{"compound": "LuO6Ra2Ta", "space_group": "P-3m1", "method": "PBE0", "computed minimum direct energy gap [eV]": 5.76, "computed E_g (with SOC) [eV]": 5.65, "density ρ [g cm⁻³]": 9.53, "formation energy ΔE_cp relative to the most competing phases [meV/atom]": 47}
{"compound": "iron telluride", "space_group": "I-4m2", "method": "r2SCAN meta-GGA", "remark": "the magnetic order is undecided", "maximum atomic magnetic moment μ_max [Bohr magnetons]": 3.27, "J_s [T]": 0.00, "observed": "FeTe (P4/nmm): ordered moment = 2 μB (for Fe)"}
{"compound": "B2CV2", "space_group": "R-3m", "method": "r2SCAN meta-GGA", "formation energy from the elements [eV per atom]": -0.64}
{"compound": "Mg2Se4Sn", "space_group": "Cmmm", "method": "r2SCAN+rVV10", "computed bandgap energy [eV]": 0.71}
{"compound": "MgWO4", "space_group": "C2/m", "method": "r2SCAN meta-GGA", "density ρ [g cm⁻³]": 5.60, "formation energy ΔE_cp relative to the most competing phases [meV/atom]": 45, "atomisation energy per atom [eV per atom]": 6.12, "observed": "MgWO4 (P2/c): density = 6.89 g/cm³"}
{"compound": "AlCd2LiTe4", "space_group": "Pmn2_1", "method": "r2SCAN+rVV10", "wavenumber of the lowest optical phonon at the Γ point [1/cm]": 29, "maximum phonon frequency ω_max [1/cm]": 342}
{"compound": "CSiTi2", "space_group": "P6_3/mmc", "system": "(10-12)-oriented surface", "method": "r2SCAN meta-GGA", "vacuum work function [eV]": 3.33}
{"compound": "Co4GaMn2Sc", "space_group": "P4/mmm", "method": "revTPSS", "remark": "the magnetic order is undecided", "maximum atomic magnetic moment μ_max [Bohr magnetons]": 2.84, "J_s [T]": 1.02, "absolute spin polarisation at the Fermi level [%]": 39}
{"compound": "H2NOSr4", "space_group": "R-3m", "method": "r2SCAN+rVV10", "remark": "the magnetic order is undecided", "maximum atomic magnetic moment μ_max [Bohr magnetons]": 0.08, "J_s [T]": 0.07, "absolute spin polarisation at the Fermi level [%]": 75}
{"compound": "chalcopyrite As2BeSn", "space_group": "I-42d", "method": "r2SCAN meta-GGA", "atomic volume [A^3/atom]": 22.2}
{"compound": "Li5Si4Sr3", "space_group": "P-6", "method": "r2SCAN+rVV10", "atomic volume [A^3/atom]": 23.8}
{"compound": "Ag2Bi2WO7", "space_group": "Cc", "system": "(31-1) surface", "method": "r2SCAN+rVV10", "surface energy per unit area [J/m^2]": 0.77}
{"compound": "MgZnGa", "space_group": "P63mc", "method": "r2SCAN meta-GGA", "atomic volume [A^3/atom]": 17.5}
{"compound": "Cs4Ga4Ge7Sn12", "space_group": "P-43n", "system": "temperature: 300", "method": "Boltzmann equation in PET-MAD, on a structure that the potential relaxed and DFT didn't", "orientationally averaged κ_ph at T = 300 K from the BTE with MLIP force constants [W m⁻¹ K⁻¹]": 0.92, "largest principal value of the lattice thermal conductivity tensor at 300 K (machine learning interatomic potential, phonon BTE) [W m⁻¹ K⁻¹]": 0.92, "κ_L along the lowest-κ direction at 300 K (MLIP, BTE) [W m⁻¹ K⁻¹]": 0.92, "ratio of largest to smallest principal lattice thermal conductivity at 300 K from the phonon Boltzmann equation with a machine-learnt potential": 1.00, "isotopically pure mean κ_L at 300 K (MLIP, BTE) [W m⁻¹ K⁻¹]": 0.93, "mean relative phonon linewidth at 300 K (BTE, machine-learning potential) [%]": 4.21}
{"compound": "ClInO3Se", "space_group": "Pnma", "method": "r2SCAN+rVV10", "density ρ [g cm⁻³]": 4.66, "formation energy ΔE_cp relative to the most competing phases [meV/atom]": 38, "atomisation energy per atom [eV per atom]": 3.81}
{"compound": "GeNa2Sn4Zn", "space_group": "Cc", "system": "temperature: 600, bands: hse06, carriers: holes, doping: 19", "method": "AMSET without the carriers' screening of phonons (r2SCAN's bands fitted to HSE06's, with spin-orbit coupling)", "AMSET thermopower at 600 K for 10¹⁹ cm⁻³ hole doping [μV K⁻¹]": 348, "AMSET-calculated p-type power factor maximized over carrier concentration at 600 K [μW/(cm K²)]": 52.2, "peak thermoelectric power factor (PF) for holes along the most favorable axis calculated with AMSET at 600 K [μW/(cm K²)]": 59.1, "ratio of the maximum p-type power factor along the best axis to the worst-axis power factor at the same carrier concentration (AMSET, 600 K)": 1.5, "figure of merit zT at 600 K and optimal hole doping, using an assumed value of κ_l": 1.16}
{"compound": "Li2Sb3Ti3", "space_group": "P6_3/mcm", "system": "(10-11)-oriented surface", "method": "r2SCAN meta-GGA", "vacuum work function [eV]": 4.24}
{"compound": "TiNiPb", "space_group": "P-4m2", "method": "DFT (PBEsol)", "bulk modulus [GPa]": 125}
{"compound": "As11Si2", "space_group": "P2/m", "method": "r2SCAN+rVV10", "formation energy from the elements [eV per atom]": -0.03}
{"compound": "Cu5Li2S5", "space_group": "P6_3/mmc", "system": "(0001)-oriented surface", "method": "r2SCAN meta-GGA", "surface energy per unit area [J/m^2]": 0.14}
{"compound": "Mg2O24V6Zn7", "space_group": "I-4", "method": "HSE06 hybrid DFT", "atomic volume [A^3/atom]": 11.5}
{"compound": "lanthanum oxysulfide", "space_group": "Amm2", "method": "r2SCAN meta-GGA", "total magnetic moment per atom [μB per atom]": 0.00}
{"compound": "Ac3C4", "space_group": "Cmmm", "system": "(110)-oriented surface", "method": "r2SCAN meta-GGA", "vacuum work function [eV]": 3.02}
{"compound": "ordered Mg0.5Zn0.5O", "space_group": "P3m1", "method": "r2SCAN, at 0 K, by one route", "spontaneous polarization [μC/cm2]": 79.6}